Computed values

| Crystal | Symmetry | System | Functional | Density of states within about 0.4 eV of the Fermi level [states/eV per atom] |
|---|---|---|---|---|
| hcp Cu | P63/mmc | neutral H interstitial, 36-atom cell | rSCAN | 0.295 |